RbSnSb (P6$_{3}$mc), temperature: 600, bands: hse06, carriers: electrons, doping: 19 / phonons at Γ and the response to a field (r2SCAN) / static permittivity entered in the AMSET transport calculation: 12.0 / effective polar-mode energy E$_{po}$: 12 meV
WRu$_{3}$ (P6$_{3}$/mmc) / DFT-r2SCAN / Fermi velocity: 3.92 10⁵ m/s
(11-22)-oriented NbMo$_{2}$Tc$_{3}$ surface (P-3m1) / r2SCAN+rVV10 / WF: 4.0 eV
(2 0 -3)-oriented HfZr$_{2}$N$_{4}$ surface (C2/m) / DFT-r2SCAN / γ$_{surf}$: 1.6 J/m^2
KSnSb (P6$_{3}$mc), temperature: 600, bands: hse06, carriers: electrons, doping: 19 / strained cells' stresses (r2SCAN+rVV10) / AMSET input longitudinal modulus: 47 GPa
K$_{2}$Hf$_{3}$O$_{6}$(O$_{2}$) (P2$_{1}$/m) / an optimally tuned hybrid (PBE-based) / tuned short-range Hartree–Fock exchange fraction: 38.8 % / quadratic spread of the Wannier function used to tune the functional: 1.86 Å²
(1 0 2)-oriented TlInGaI$_{3}$ surface (P2$_{1}$/m) / r2SCAN+rVV10 (remark: perhaps lowered by a distortion) / γ$_{surf}$: 0.3 J/m^2
NiS (Fm-3m) / r2SCAN, Reuss's bound at 300 K / r2SCAN Reuss-averaged bulk modulus at 300 K: 40.5 GPa [lab value: NiS (NiAs type, P63/mmc): bulk modulus 156 GPa (isothermal, powder XRD)]
(1 1 1)-oriented ScHf$_{2}$ZrN$_{4}$ surface (P4/mmm) / DFT-r2SCAN / γ$_{surf}$: 2.0 J/m^2
Hf2WB6 (R-3m) / DFT-r2SCAN / K$_{0}$: 280 GPa
BaYAlTiO6 (Cm) / DD-RSH-CAM with spin-orbit coupling / calculated bandgap energy: 4.3 eV
Ca$_{6}$HfO$_{8}$ (Fm-3m) / DFT-r2SCAN / degree of cancellation of the positive thermal expansivity contribution by negative-γ phonon modes at T = 300 K (r2SCAN meta-GGA): 0.00 % / fully quasi-harmonic mean linear thermal expansivity at T = 300 K computed with r2SCAN: 11.6 10⁻⁶/K
Pd2TiO6 (C2/m) / DFT-r2SCAN / formation energy from the elements: -1.4 eV atom⁻¹
AgAl(AsO$_{4}$)F (Pnna) / r2SCAN+rVV10 / atomic volume: 13 Å3/atom
SiC$_{4}$ (Pn-3m) / DFT-r2SCAN / atomic volume: 18 Å3/atom
Li$_{3}$Hf$_{2}$Zr$_{2}$Ni$_{4}$In$_{3}$Pb (Cm), temperature: 300 / Boltzmann equation in r2SCAN / mean κ$_{lat}$ at T = 300 K obtained by solving the phonon Boltzmann equation with r2SCAN force constants: 5.34 W/m·K / lattice thermal conductivity along the least conductive direction at 300 K (BTE, r2SCAN): 4.97 W/m·K / κ$_{L}$ anisotropy (max/min) at 300 K from the r²SCAN phonon BTE: 1.15 / mean phonon Γ/ω at 300 K (r2SCAN BTE): 0.63 % / fraction of the phonon thermal conductivity carried by interband tunneling at 300 K (r2SCAN BTE): 2.33 %
Ti$_{4}$VC$_{4}$ (C2/m), spin-orbit: if heavy / isotropic Eliashberg theory in r2SCAN / r2SCAN superconducting transition temperature from isotropic Eliashberg theory including any spin-orbit correction: 0.0 K
half-Heusler TaFeSb (F-43m) / DFT-r2SCAN / ρ: 11.51 g/cm³ / E$_{hull}$ (compound itself excluded from the hull): -55 meV/atom / crystal binding energy relative to isolated atoms: 5.24 eV atom⁻¹
Y2NS (R-3m) / DFT-r2SCAN / lowest plasma energy ħω_p over all polarisations: 3.97 eV / ω$_{p}$,mid/ω$_{p}$,max (principal values): 1 / solar absorptance α$_{s}$ (flat surface): 52 % / T$_{vis}$ (daylight, 200 nm thick film): 1 % / LSPR quality factor −ε′/ε″ (λ = 555 nm): 0.12 / reflectivity at 555 nm: 27 %
Sr$_{2}$ZrNbO$_{6}$ (C2/m) / DFT-r2SCAN / spin polarization of the current (negative for minority spin): 0.00 % / lowest plasma frequency ω$_{p}$ along any direction: 3.14 eV / maximum directional plasma frequency ω$_{p}$,max: 3.36 eV / resistivity–MFP product: 21.5 10⁻¹⁶ Ω m² / ρ × λ (best axis): 20.6 10⁻¹⁶ Ω m² / resistivity–mean free path product along the least favorable axis: 22.6 10⁻¹⁶ Ω m²
LiMgB2H (R3m) / DFT-PBEsol / ρ: 1.86 g/cm³ / E$_{hull}$ (compound itself excluded from the hull): 111 meV/atom / density of states at the Fermi level: 0.22 per eV per atom
beryllium diphosphide (BeP$_{2}$) (I4$_{1}$/amd) / DFT-r2SCAN / atomic volume: 16 Å3/atom
(2 1 1)-oriented FeB-type zirconium monogermanide surface / DFT-r2SCAN / γ$_{surf}$: 1.5 J/m^2
TiSnO4 (Cmm2) / DFT-r2SCAN / shear modulus: 102 GPa / tensile modulus: 259 GPa
TiV$_{2}$O$_{6}$ (Amm2) / r2SCAN+U / lowest optical phonon frequency at Γ: 87 cm-1
6H-BaRuO3 (P63/mmc) / DFT-r2SCAN / formation energy from the elements: -2.0 eV atom⁻¹
(1 1 3)-oriented Pd$_{2}$Ag$_{11}$Zn$_{7}$ surface (P4/mmm) / DFT-PBEsol / WF: 4.5 eV
Sr$_{3}$LaCu$_{2}$Al$_{2}$O$_{10}$ (P2$_{1}$), wavelength: 555, thickness: 200 / DFT-r2SCAN / CIELAB yellow-blue coordinate b*: -1 / chroma C*: 3 / solar absorptance α$_{s}$ (flat surface): 81 % / T$_{vis}$ (daylight, 200 nm thick film): 11 % / width of the hyperbolic energy window: 0.30 eV / polarised reflectance contrast ΔR at 555 nm: 2 points
LaGe$_{3}$Sb$_{3}$Se$_{9}$S$_{3}$ (R3c) / DFT-r2SCAN / atomic volume: 26 Å3/atom
MgAl$_{2}$SiN$_{4}$ (Pc) / DFT-r2SCAN / K$_{0}$: 199 GPa
Tl$_{2}$Ni$_{2}$O$_{7}$ (Fd-3m), temperature: 300 / DFT-PBEsol / largest principal value of the PBEsol BTE lattice thermal conductivity tensor at 300 K: 5.48 W/m·K / average κ$_{L}$ at 300 K without isotope scattering (PBEsol, phonon BTE): 5.52 W/m·K / PBEsol-BTE ratio of four-phonon to total scattering for heat-transporting modes at T = 300 K: 13.1 % / thermal-conductivity-weighted median phonon mean free path Λ$_{50}$ at 300 K (Boltzmann transport, PBEsol): 34.2 nm / phonon thermal conductivity in the a direction at 300 K from the BTE with PBEsol force constants: 5.48 W/m·K / lattice thermal conductivity along the b axis at 300 K from the Boltzmann transport equation with PBEsol: 5.48 W/m·K
CuAl4Sb3Te2 (I-4m2) / DFT-r2SCAN / K$_{0}$: 56 GPa